With rev-vdW-DF2, we obtain for CH₃CCHC(CH₂)O* → CH₃CCHCCH₂* + O* on the Si-terminated NiSi₂(111) surface (remark: this method missed its lab check; the barrier may be too low, as DFT didn't follow the whole path) an activation energy (Ea) relative to the adsorbed reactant state of 0.89 eV.